Simulation summary

## Si(100)-(2×1), with one F on each dimer atom, etch step (*Si)GeF3 + HF(g) → *SiH + GeF4(g) (HF breaking the last Ge-Si back bond; once the site has reacted with 2 F2; Ge in place of the reacting Si atom), 1.18 nm² cell
r2SCAN+rVV10 results
remark: not checked against measurements
reactant adsorption energy before reaction (negative means binding): -0.43 eV
ΔE (separated reactants → separated products): 0.11 eV
energy change from the separated reactants to the products as adsorbed, desorption not included: -0.41 eV
product desorption energy: 0.53 eV